Q: What does DFT (PBEsol) give for Ti2CoNi3Al6 [I4mm]?
A: The polycrystalline longitudinal sound velocity is 6.998 km s⁻¹, the polycrystalline shear wave velocity is 3.886 km s⁻¹ and the θD^el is 548.3 K.

Q: What does DFT (PBEsol) give for LaPdZn2Al [Imm2]?
A: The polycrystalline longitudinal sound velocity is 4.083 km s⁻¹, the polycrystalline shear wave velocity is 1.753 km s⁻¹ and the θD^el is 220.3 K.